Calculated properties

At the r²SCAN level, Ge impurity at the Σ5 (310)[001] symmetric tilt grain boundary in face-centered cubic Rh (substitutional at the most open Rh site, one solute per 0.91 nm²) (remark: this method missed its lab check) shows an energy of the segregated solute minus that of the solute on a substitutional site in bulk Rh of -0.07 eV.